[RPBE on r2SCAN geometries] Mo at an Ta site in a-Ta50C25N25, site-averaged (remark: not checked against measurements; a learned potential made the glass; the electronic state varies in some hops; sites were chosen for an easy hop of the host's atom): barrier to jump into a neighbouring Ta vacancy = 1.15 eV, ΔQ relative to Ta self-diffusion (ΔEm − Eb, vacancy mechanism, Eb > 0 for attraction) = 0.05 eV
[PBEsol on r2SCAN geometries] Rh at an Ta site in a-Ta50N32O18, site-averaged (remark: not checked against measurements; a learned potential made the glass; some hops end in hardly any well; sites were chosen for an easy hop of the host's atom): barrier to jump into a neighbouring Ta vacancy = 2.03 eV
[PBEsol on r2SCAN geometries] Ag on Ta's site in amorphous Ta50Si20N30, mean over sites (remark: not checked against measurements; a learned potential made the glass; some hops end in hardly any well; only 2 sites gave a value; sites were chosen for an easy hop of the host's atom): barrier to jump into a neighbouring Ta vacancy = 0.58 eV, ΔQ relative to Ta self-diffusion (ΔEm − Eb, vacancy mechanism, Eb > 0 for attraction) = -1.75 eV
[PBEsol on r2SCAN geometries] B at an Ta site in a-Ta36Si14N50, site-averaged (remark: not checked against measurements; a learned potential made the glass; only 1 site gave a value; sites were chosen for an easy hop of the host's atom): barrier to jump into a neighbouring Ta vacancy = 0.67 eV
[RPBE on r2SCAN geometries] Mg on Ta's site in amorphous TaC, mean over sites (remark: not checked against measurements; a learned potential made the glass; other atoms move most in some hops; some hops don't start from their lowest state; only 2 sites gave a value; sites were chosen for an easy hop of the host's atom): barrier to jump into a neighbouring Ta vacancy = 0.76 eV, ΔQ relative to Ta self-diffusion (ΔEm − Eb, vacancy mechanism, Eb > 0 for attraction) = -0.75 eV
[r²SCAN] In at an Ta site in a-Ta4N5, site-averaged (remark: not checked against measurements; a learned potential made the glass; only 1 site gave a value; sites were chosen for an easy hop of the host's atom): barrier to jump into a neighbouring Ta vacancy = 0.80 eV, ΔQ relative to Ta self-diffusion (ΔEm − Eb, vacancy mechanism, Eb > 0 for attraction) = -0.22 eV
[RPBE on r2SCAN geometries] Si on Ta's site in amorphous Ru37Ta37N26, mean over sites (remark: not checked against measurements; a learned potential made the glass; only 2 sites gave a value; sites were chosen for an easy hop of the host's atom): barrier to jump into a neighbouring Ta vacancy = 0.74 eV
[RPBE on r2SCAN geometries] Al at an Ta site in a-Ta50Si20N30, site-averaged (remark: not checked against measurements; a learned potential made the glass; some hops end in hardly any well; sites were chosen for an easy hop of the host's atom): barrier to jump into a neighbouring Ta vacancy = 0.51 eV, ΔQ relative to Ta self-diffusion (ΔEm − Eb, vacancy mechanism, Eb > 0 for attraction) = -1.50 eV
[r²SCAN] Sn on Ta's site in amorphous Ta50N32O18, mean over sites (remark: not checked against measurements; a learned potential made the glass; only 2 sites gave a value; sites were chosen for an easy hop of the host's atom): barrier to jump into a neighbouring Ta vacancy = 0.97 eV, ΔQ relative to Ta self-diffusion (ΔEm − Eb, vacancy mechanism, Eb > 0 for attraction) = -0.92 eV
[PBEsol on r2SCAN geometries] Ir on Ta's site in amorphous Ta50N32O18, mean over sites (remark: not checked against measurements; a learned potential made the glass; some hops end in hardly any well; other atoms move most in some hops; sites were chosen for an easy hop of the host's atom): barrier to jump into a neighbouring Ta vacancy = 2.54 eV
[RPBE on r2SCAN geometries] Re at an Ta site in a-Ta36Si14N50, site-averaged (remark: not checked against measurements; a learned potential made the glass; the electronic state varies in some hops; only 1 site gave a value; sites were chosen for an easy hop of the host's atom): barrier to jump into a neighbouring Ta vacancy = 1.70 eV, ΔQ relative to Ta self-diffusion (ΔEm − Eb, vacancy mechanism, Eb > 0 for attraction) = 1.75 eV
[r²SCAN] Au on Ta's site in amorphous Ta2N, mean over sites (remark: not checked against measurements; a learned potential made the glass; only 2 sites gave a value; sites were chosen for an easy hop of the host's atom): barrier to jump into a neighbouring Ta vacancy = 0.25 eV